DFT results

Pd5 Si2 Sr1 in Immm, #71 was studied in DFT-r2SCAN, where its formation energy from the elements equals -0.74 eV atom⁻¹.